Computed values

TeO3 (R-3c) (-4.5% biaxial strain in the (11-20) plane) was studied in DFT (PBEsol), where its energy relative to the unstrained cell equals 48.69 meV/atom and its mean in-plane stress, positive in tension equals -15.96 GPa.

Within HSE06 hybrid DFT, Al2As4In4NSb (Pm, no. 6) (uniaxial strain ε = +1.5% along [100]) is found to have an energy relative to the unstrained cell of 1.513 meV/atom and a uniaxial stress, positive in tension of 1.251 GPa.

Cd4ZnS4Se (R3m) (+2.4% biaxial strain in the (0001) plane) was studied in PET-OMat-S (machine-learned potential), where its energy relative to the unstrained cell equals 8.465 meV/atom and its mean in-plane stress, positive in tension equals 2.169 GPa.

Bi2Cu2O2SSe (P4mm, no. 99) (uniaxial strain ε = +1.2% along [001]) was studied in r²SCAN+D4, where its energy relative to the unstrained cell equals 0.480 meV/atom and its uniaxial stress, positive in tension equals 0.896 GPa.

ordered AlAs0.5Sb0.5 (P-4m2, no. 115) (ε = -1.5% along [110], all other strain components zero) was studied in PBEsol+D3(BJ), where its energy relative to the unstrained cell equals 1.841 meV/atom and its uniaxial stress, positive in tension equals -1.464 GPa.

Within EAM (force field), Ag3CuTi2 (P-6m2, no. 187) (under biaxial strain of -1.5% in the (11-20) plane) is found to have an energy relative to the unstrained cell of 4.517 meV/atom and a mean in-plane stress, positive in tension of -2.968 GPa.

ordered Sn0.125Si0.875 (R3, no. 146) (under biaxial strain of +4.5% in the (0001) plane) was studied in HSE06 hybrid DFT, where its energy relative to the unstrained cell equals 37.98 meV/atom and its mean in-plane stress, positive in tension equals 6.604 GPa.

Ga2Te3 (I41md, no. 109) (under biaxial strain of -1.5% in the (001) plane) was studied in r2SCAN meta-GGA, where its energy relative to the unstrained cell equals 3.200 meV/atom and its mean in-plane stress, positive in tension equals -0.984 GPa.

Within PET-MAD-S 1.6 (machine-learned potential), I4KRb2Tl (P2/m, no. 10) (uniaxial strain ε = -2.4% along [100]) is found to have an energy relative to the unstrained cell of 0.874 meV/atom and a uniaxial stress, positive in tension of -0.240 GPa.

Within r2SCAN meta-GGA, Be2P4SiSn (I-4, no. 82) (under biaxial strain of +3% in the (001) plane) is found to have an energy relative to the unstrained cell of 15.91 meV/atom and a mean in-plane stress, positive in tension of 4.466 GPa.

Within N12, InS2Sc (P63/mmc, no. 194) (under biaxial strain of -3% in the (0001) plane) is found to have an energy relative to the unstrained cell of 14.63 meV/atom and a mean in-plane stress, positive in tension of -3.673 GPa.

CsH2I (Pmmn, no. 59) (under biaxial strain of +0.8% in the (001) plane) was studied in MS2, where its energy relative to the unstrained cell equals 0.161 meV/atom and its mean in-plane stress, positive in tension equals 0.120 GPa.

AsCdGaS (R3m, no. 160) (under biaxial strain of -1% in the (0001) plane) was studied in r2SCAN meta-GGA, where its energy relative to the unstrained cell equals 2.230 meV/atom and its mean in-plane stress, positive in tension equals -1.355 GPa.

Cd4HgSeTe4 (I-4) (-1.2% uniaxial strain along [110]) was studied in DFT (PBEsol), where its energy relative to the unstrained cell equals 0.479 meV/atom and its uniaxial stress, positive in tension equals -0.385 GPa.

GaAl4AsSb4 (R3m) (+1.5% biaxial strain in the (0001) plane) was studied in TM (remark: doubtful: the cell isn't fully relaxed), where its energy relative to the unstrained cell equals 4.692 meV/atom and its mean in-plane stress, positive in tension equals 1.703 GPa.

Within MACE-MPA-0 (machine-learned potential), Al3Ir2NiTi3 (P-62m, no. 189) (under biaxial strain of +1.5% in the (0001) plane) is found to have an energy relative to the unstrained cell of 4.716 meV/atom and a mean in-plane stress, positive in tension of 3.357 GPa.